At the PET-OMAD-S (machine-learned potential) level, C1 Cu3 S1 (No. 47) (remark: without LO-TO splitting) shows a maximum zone-center phonon frequency (no LO-TO splitting) of 771 1/cm.
At the DFT-PBEsol level, Au2 Pd1 Sb1 Sn2 (No. 115) (using the Au2InSn2Sb cell parameters) shows an avg. NN distance r_NN of 2.878 Å and a mean distance d_avg of the 4 nearest atoms from the Pd site of 2.861 Å.
At the rVV10 level, Cd3 Ni1 O4 (No. 107) (using the Cd3PbO4 cell parameters) shows an avg. NN distance r_NN of 2.096 Å and a mean distance d_avg of the 4 nearest atoms from the Ni site of 1.944 Å.
At the LAK level, a 2D form of PbSe (lead selenide) (+1% equibiaxial in-plane strain) shows an electron effective mass m* of 0.15 m_0.